Calculated properties

When a sheet of indium rhodium fluoride (InRhF6) (C2/m) (2 layers) is calculated with HSE12, the conduction-band effective mass is 1.09 m0.
We ran r²SCAN+SOC on a neutral Rh vacancy (Vac_Rh) (next to 2 Pt, 6 Rh and 4 V) in intermetallic VRh2Pt (Ama2) (32-atom cell) and found that its D(E) averaged from about 0.4 eV below to about 0.4 eV above E_F is 0.794 states/eV per atom.
When intermetallic MgHfZrIn (Pmmm) is calculated with PBEsol, the D(E) averaged from about 0.4 eV below to about 0.4 eV above E_F is 0.811 states/eV per atom and the mixing energy relative to MgZr2In and MgHf2In in the P4/mmm structure is -2.996 meV per atom.
When a (100) slab of BaRu2BP (I4mm) (8.0 Å film) is calculated with TM (remark: doubtful: it includes the strain energy of another functional's geometry), the surface energy per unit area is 1.91 J/m^2.
When a neutral S vacancy (V_S) (site 2 of 4) in Mg3Zn3S4Se2 (Cm) (36-atom cell, from the pure elements) is calculated with LDA (remark: doubtful: it includes the strain energy of another functional's geometry), the energy of formation is 4.27 eV.
We ran MS-B86bl on potassium lanthanum rhenium nitride (K2LaReN4) (I-4) (remark: doubtful: it includes the strain energy of another functional's geometry) and found that its formation energy is -0.45 eV atom⁻¹.
We ran HISS on 2H-barium nickel trioxide and found that its theoretical largest spacing between adjacent energy levels near the Fermi level is 4.016 eV and its theoretical highest occupied to lowest unoccupied eigenvalue gap is 4.016 eV.
We ran HSE03 on the (11-20) surface of Ti4CuAl3 (R3m) (4.3 Å film) and found that its theoretical band gap E_g is 0.00 eV.
When hexagonal GdPdAl is calculated with r2SCAN, the magnetization M is 2.46 Bohr magnetons per atom.
When a (10-10) film of intermetallic Sr2Zn6Ga3 (about 13 Å thick (on the ordered crystal's own axes), with Tl for the outermost Ga) is calculated with PBEsol, the workfunction is 3.38 eV.
We ran r²SCAN+D3(BJ) on a sheet of WMoS2Te2 (P2/m) (2 layers) and found that its energy of cleavage is 0.46 J/m^2.
We ran LDA on a neutral Al antisite on the In site (Al_In) (site 1 of 3) in indium gallium aluminum arsenide (In3Ga3Al2As8) (R3m) (64-atom cell, from the pure elements) (remark: doubtful: it includes the strain energy of another functional's geometry) and found that its energy of formation is -0.59 eV.
We ran HSE06+D3(BJ) on In substituting for Mg (site 2 of 2) in Mg3Zn5O8 (Fmm2) (1 in 6) and found that its theoretical largest spacing between adjacent energy levels near the Fermi level is 2.452 eV and its theoretical highest occupied to lowest unoccupied eigenvalue gap is 0.000 eV.
We ran GAM on Rb2ReFCl5 (I4mm) and found that its theoretical largest spacing between adjacent energy levels near the Fermi level is 1.343 eV and its theoretical highest occupied to lowest unoccupied eigenvalue gap is 1.343 eV.
We ran PBEsol on a (110) slab of barium gallium silicide (BaGa2Si2) (Cmcm) (11.9 Å film) and found that its surface energy per unit area is 0.91 J/m^2.
We ran optB88-vdW on lanthanum palladium silicide (La2PdSi3) (P6/mmm) and found that its D(E) averaged from about 0.4 eV below to about 0.4 eV above E_F is 0.438 states/eV per atom.